Simulation summary

## gas-phase dissociation YCl3(PMe3) → YCl2(PMe3) + Cl
ωB97M-V//ωB97X-D3(BJ) results
remark: not checked against measurements
bond dissociation energy at 0 K: 5.83 eV

## the gas-phase dissociation Pt(CO)2(NCMe) → Pt(CO)(NCMe) + CO, NCMe: acetonitrile
ωB97M-V//ωB97X-D3(BJ) results
remark: not checked against measurements
bond dissociation energy at 0 K: 0.69 eV